Simulation summary

DFT (PBEsol) run on aluminum tantalum niobium sulfide Al2TaNbS8 (space group C2, no. 5), -3% equibiaxial strain in (001) finished: longest Nb–neighbour distance in the first coordination sphere = 2.280 Å, (001) out-of-plane strain = 2.617 %
DFT (PBEsol) run on Nb3Ta3C2N4 (space group Cm, no. 8), at 2.5 GPa finished: longest Nb–neighbour distance in the first coordination sphere = 2.226 Å, dilatation ΔV/V = -0.717 %
r2SCAN+D3(BJ) run on MoW2NbS5Te3 (space group Pm, no. 6), -3% equibiaxial strain in (001) finished: longest Nb–neighbour distance in the first coordination sphere = 2.398 Å, (001) out-of-plane strain = 1.712 %
DFT (r2SCAN) run on lanthanum yttrium niobium oxide LaYNb2O8 (space group P2, no. 3), +1.5% equibiaxial strain in (100) (remark: doubtful: the result may have an error that comes from the set-up or the analysis) finished: longest Nb–neighbour distance in the first coordination sphere = 2.299 Å
DFT (PBEsol) run on titanium niobium nitride Ti5NbN6 (space group C2/m, no. 12), +1.5% equibiaxial strain in (001) finished: longest Nb–neighbour distance in the first coordination sphere = 2.190 Å, (001) out-of-plane strain = -0.873 %
DFT (PBE) run on ScNbO4 (space group Cmmm), +1.2% biaxial strain in the (010) plane finished: longest Nb–neighbour distance in the first coordination sphere = 2.034 Å, (010) out-of-plane strain = -0.572 %
DFT (PBEsol) run on intermetallic NbW3 (space group Cmmm, no. 65), +3% equibiaxial strain in (001) finished: longest Nb–neighbour distance in the first coordination sphere = 2.831 Å, (001) out-of-plane strain = -2.604 %
DFT (PBE) run on potassium tantalum niobium selenide K6TaNbSe16 (space group C2, no. 5), -2% equibiaxial strain in (001) finished: longest Nb–neighbour distance in the first coordination sphere = 2.669 Å, (001) out-of-plane strain = 2.291 %
DFT (r2SCAN) run on NbMoPt2 (space group Pm), +1% biaxial strain in the (001) plane finished: longest Nb–neighbour distance in the first coordination sphere = 2.921 Å, (001) out-of-plane strain = -1.014 %
PBE+D3(BJ) run on niobium molybdenum sulfide NbMo3S8 (space group Imm2, no. 44), +2.4% equibiaxial strain in (010) finished: longest Nb–neighbour distance in the first coordination sphere = 2.465 Å, (010) out-of-plane strain = -0.654 %
DFT (r2SCAN) run on titanium niobium tantalum carbide TiNb2TaC4 (space group P2/m, no. 10), under uniaxial strain of +1.5% in the [100] direction finished: longest Nb–neighbour distance in the first coordination sphere = 2.259 Å, mean transverse strain ε_trans = -0.338 %
DFT (PBEsol) run on niobium chromium nitride Nb3CrN4 (space group Imm2, no. 44), at 12 GPa finished: longest Nb–neighbour distance in the first coordination sphere = 2.224 Å, dilatation ΔV/V = -3.273 %